Task: estimate the DFT (r2SCAN) result for an O atom (neighbours Ga at 1.81 Å (which has 3 O), Ga at 1.94 Å (5 O), In at 2.11 Å (5 O); 4.58 Å from the defect) at an O vacancy holding one H (charge 0; as H on metal; the missing O was bonded to 1 In and 2 Zn; nearest metals Zn at 1.9 Å, In at 2.4 Å, Zn at 2.9 Å, Ga at 3.1 Å and Ga at 3.4 Å) in low-density a-InGaZnO4 (ρ = 5.24 g/cm³) (remark: not checked against measurements; a learned potential made the glass; the structure isn't a minimum in HSE06; this form is never the stable one in HSE06).
Answer: ¹⁷O isotropic hfcc -28.1 MHz, principal ¹⁷O hyperfine coupling constant of smallest magnitude -16.6 MHz, principal ¹⁷O HFCC (middle in magnitude) -16.9 MHz and largest-magnitude principal value of the ¹⁷O hyperfine tensor -50.7 MHz

Q: What does DFT (r2SCAN) give for an O atom (neighbours Ga at 1.90 Å (which has 4 O), Ga at 1.91 Å (4 O), In at 2.25 Å (4 O), Zn at 2.48 Å (5 O); 3.08 Å from the defect) at an O vacancy (charge +1; the missing O was bonded to 1 In and 1 Ga; nearest metals Ga at 1.9 Å, In at 1.9 Å, Ga at 2.7 Å, Zn at 3.0 Å and Ga at 3.6 Å) in amorphous mixed oxide of indium, gallium and zinc in the atomic proportions 1:4:1 (remark: not checked against measurements; a learned potential made the glass; this form is never the stable one in HSE06)?
A: The ¹⁷O isotropic hfcc is -63.7 MHz, the principal ¹⁷O hyperfine coupling constant of smallest magnitude is -50.1 MHz, the principal ¹⁷O HFCC (middle in magnitude) is -50.5 MHz and the largest-magnitude principal value of the ¹⁷O hyperfine tensor is -90.4 MHz.

Q: What does HSE06 on r2SCAN geometries give for an O atom (neighbours Ga at 1.89 Å (which has 4 O), Ga at 1.90 Å (4 O), Ga at 2.10 Å (4 O); 3.03 Å from the defect) at an O vacancy (charge +1; the missing O was bonded to 3 Ga; nearest metals Ga at 1.5 Å, Ga at 1.9 Å, Ga at 2.2 Å, Ga at 3.2 Å and Ga at 3.6 Å) in amorphous gallium zinc oxide with an atomic Ga:Zn ratio of 5:1 (remark: not checked against measurements; a learned potential made the glass; this form is never the stable one in HSE06)?
A: The ¹⁷O isotropic hfcc is -81.0 MHz, the principal ¹⁷O hyperfine coupling constant of smallest magnitude is -70.0 MHz, the principal ¹⁷O HFCC (middle in magnitude) is -70.0 MHz and the largest-magnitude principal value of the ¹⁷O hyperfine tensor is -104 MHz.

Task: estimate the HSE06 on r2SCAN geometries result for an O atom (neighbours Ga at 1.88 Å (which has 3 O), Zn at 2.03 Å (4 O), Zn at 2.04 Å (4 O), Zn at 2.10 Å (4 O); 3.47 Å from the defect) at an O vacancy holding one H (charge 0; as H on metal; the missing O was bonded to 1 Ga and 3 Zn; nearest metals Ga at 1.7 Å, Zn at 2.0 Å, Zn at 2.0 Å, Zn at 2.2 Å and Zn at 3.1 Å) in amorphous gallium zinc oxide with an atomic Ga:Zn ratio of 1:5 (remark: not checked against measurements; a learned potential made the glass; this form is never the stable one in HSE06).
Answer: ¹⁷O isotropic hfcc -47.8 MHz, principal ¹⁷O hyperfine coupling constant of smallest magnitude -35.6 MHz, principal ¹⁷O HFCC (middle in magnitude) -36.0 MHz and largest-magnitude principal value of the ¹⁷O hyperfine tensor -71.8 MHz

Q: What does LAK on r2SCAN geometries give for an O atom (neighbours Ga at 1.80 Å (which has 3 O), Ga at 1.80 Å (4 O); 2.93 Å from the defect) at an O vacancy (charge +1; the missing O was bonded to 3 Ga; nearest metals Ga at 1.8 Å, Ga at 1.8 Å, Ga at 2.4 Å, Ga at 3.3 Å and Zn at 3.4 Å) in amorphous mixed oxide of indium, gallium and zinc in the atomic proportions 1:2:1 (remark: not checked against measurements; a learned potential made the glass; this form is never the stable one in HSE06)?
A: The ¹⁷O isotropic hfcc is -53.2 MHz, the principal ¹⁷O hyperfine coupling constant of smallest magnitude is -33.4 MHz, the principal ¹⁷O HFCC (middle in magnitude) is -34.5 MHz and the largest-magnitude principal value of the ¹⁷O hyperfine tensor is -91.7 MHz.

Task: estimate the DFT (r2SCAN) result for an O atom (neighbours Ga at 1.84 Å (which has 4 O), Ga at 1.91 Å (5 O), Ga at 1.96 Å (3 O); 3.28 Å from the defect) at an O vacancy (charge +1; the missing O was bonded to 3 Ga; nearest metals Ga at 1.7 Å, Ga at 2.5 Å, Ga at 2.6 Å, Ga at 3.6 Å and Ga at 3.6 Å) in non-crystalline Ga2O3 (remark: not checked against measurements; a learned potential made the glass; this form is never the stable one in HSE06).
Answer: ¹⁷O isotropic hfcc -78.8 MHz, principal ¹⁷O hyperfine coupling constant of smallest magnitude -69.2 MHz, principal ¹⁷O HFCC (middle in magnitude) -69.5 MHz and largest-magnitude principal value of the ¹⁷O hyperfine tensor -97.8 MHz

Task: estimate the HSE06 on r2SCAN geometries result for an O atom (neighbours Ga at 1.82 Å (which has 4 O), Ga at 1.83 Å (4 O), In at 2.20 Å (4 O); 3.16 Å from the defect) at an O vacancy (charge +1; the missing O was bonded to 1 In and 2 Ga; nearest metals In at 2.1 Å, Ga at 2.3 Å, Ga at 2.4 Å, In at 3.1 Å and Ga at 3.5 Å) in amorphous indium gallium oxide with an atomic In:Ga ratio of 1:2 (remark: not checked against measurements; a learned potential made the glass; this form is never the stable one in HSE06).
Answer: ¹⁷O isotropic hfcc -71.9 MHz, principal ¹⁷O hyperfine coupling constant of smallest magnitude -62.7 MHz, principal ¹⁷O HFCC (middle in magnitude) -62.7 MHz and largest-magnitude principal value of the ¹⁷O hyperfine tensor -90.2 MHz

Q: What does LAK on r2SCAN geometries give for an O atom (neighbours Ga at 1.82 Å (which has 4 O), Zn at 1.96 Å (3 O), In at 2.15 Å (5 O); 2.82 Å from the defect) at interstitial H (charge 0; as H on metal; nearest metals Zn at 1.7 Å, Zn at 1.7 Å, Zn at 3.3 Å, Ga at 3.4 Å and In at 3.5 Å) in amorphous mixed oxide of indium, gallium and zinc in the atomic proportions 1:1:4 (remark: a learned potential made the glass; the structure isn't a minimum in HSE06; this form is never the stable one in HSE06)?
A: The ¹⁷O isotropic hfcc is -10.1 MHz, the principal ¹⁷O hyperfine coupling constant of smallest magnitude is -0.5 MHz, the principal ¹⁷O HFCC (middle in magnitude) is -0.7 MHz and the largest-magnitude principal value of the ¹⁷O hyperfine tensor is -29.2 MHz.